Simulation summary

1. amorphous Ge44P14Te24Se18: r²SCAN with HSE06's shift (remark: a learned potential made the glass) n at 1550 nm 4.358
2. amorphous Se64In20Si16: r²SCAN with HSE06's shift (remark: a learned potential made the glass) n at 1550 nm 2.414